Computed values

lanthanum osmium nitride LaOsN3 (#14)
functional: DFT-r2SCAN
quadrupole coupling size (Os): 561 MHz
highest NQR line (Os): 286 MHz

Cs2NbAt2Br4 (#139)
functional: r2SCAN+rVV10
quadrupole coupling size (Br): 119 MHz
highest NQR line (Br): 60.4 MHz